Computed values

formula	case	theory	shortest F-Ni bond length between adsorbate and surface [angstrom]
fluorine atom bound to the bare nickel(111) surface	θ = 1.20 nm⁻²	rev-vdW-DF2	2.04